| compound | space group | system | method | remark | result | experiment |
|---|---|---|---|---|---|---|
| MgZn5O6 | No. 156 | - | MS2 | - | calculated widest gap near the Fermi level 1.012 eV; calculated gap between filled and empty levels 1.012 eV | - |
| ZrSiS | No. 129 | (100) surface plane, 8.8 Å film | GGA-PBE | - | work function 4.5 eV | - |
| TiO2 | No. 62 | (010) surface plane, 7.5 Å film | RPBE | doubtful: it includes the strain energy of another functional's geometry | surface energy 0.2 J/m² | TiO2 (rutile, P42/mnm): mean surface energy 2.2 J/m² (surface enthalpy) |
| LaB6 | Pm-3m | neutral La vacancy, 28-atom cell, La-rich | GGA-PBEsol | - | formation energy 4.7 eV | - |
| BiInSb4Te9 | No. 8 | two-dimensional crystal, 2 layers | PBE+D3(BJ) | - | cleavage energy 0.5 J/m² | - |
| TiGeO4 | No. 88 | (001) surface plane, 5.1 Å film | LDA+U | - | ionization potential 7.8 eV | - |
| stannite-type Cu2ZnSnS4 | - | Al_Sn defect, 1 in 4 | GGA-PBE | - | calculated gap between filled and empty levels 0.000 eV | - |
| Bi4Se3SI4 | No. 6 | - | DFT-LDA | - | hole mass (harmonic mean over directions) 0.566 m_e; shear modulus (Hill average) 10.85 GPa; Young's modulus (Hill average) 28.49 GPa; highest zone-centre vibration of the computed cell 270.3 cm⁻¹; Poisson's ratio (Hill average) 0.314; longitudinal speed of sound in a polycrystal 2.344 km/s | - |